* Sr2PtI2 in #164, light: sun, lifetime: 1, gap: HSE06, bands: semilocal: AMSET (on r2SCAN's bands) electron mobility in the cell 23.6 cm² V⁻¹ s⁻¹, hole drift mobility in the PV cell 9.4 cm² V⁻¹ s⁻¹
* Mg14Cd4Ni3O21 in #12: r2SCAN+U compression modulus 167 GPa
* Br3F5 in #8: r2SCAN+rVV10 ρ 3.93 g/cc, E_hull (compound itself excluded from the hull) 17 meV atom⁻¹, atomisation energy per atom 1.89 eV per atom
* YBi2SbO7 in #38, spin-unpolarized: r2SCAN meta-GGA mean atomic volume 14 A^3/atom
* TiTa2Si2N6 in #166: r2SCAN meta-GGA mean atomic volume 10 A^3/atom
* Li2CaTi3Sb2Te3 in #160: r2SCAN meta-GGA ρ 5.11 g/cc, E_hull (compound itself excluded from the hull) 93 meV atom⁻¹, atomisation energy per atom 3.78 eV per atom, density of states at the Fermi level 0.12 per eV per atom
* V3MnC2 in Pc: r2SCAN meta-GGA mean atomic volume 11 A^3/atom
* sulfuryl fluoride in #42: r2SCAN+rVV10 total magnetic moment per atom 0.0 μB/atom
* CoAlCr2N4 in #166: r2SCAN meta-GGA total magnetic moment per atom 0.0 μB/atom
* IrZn2Sb in R-3m: r2SCAN+rVV10 ρ 10.13 g/cc, E_hull (compound itself excluded from the hull) 184 meV atom⁻¹, atomisation energy per atom 3.57 eV per atom, density of states at the Fermi level 0.22 per eV per atom
* YCoC in #63, (021) slab: r2SCAN meta-GGA surface energy γ 1.3 J/m²
* Cu2WO6 in Pc: r2SCAN meta-GGA total magnetic moment per atom 0.0 μB/atom